First-principles data

Crystal & Symmetry & Theory & Result \\
\hline
KSn2P3O12 & R-3c, No. 167 & DFT (r2SCAN) & average net Bader charge per K atom 0.90 e; average net Bader charge per Sn atom 2.80 e; average net Bader charge per P atom 3.92 e; average net Bader charge per O atom -1.52 e \\
Ga2Pt2Pd & R-3m, No. 166 & DFT (r2SCAN) & L* 80; CIELAB a* (+ red, − green) 1; CIELAB b* (+ yellow, − blue) 16; C* 16 \\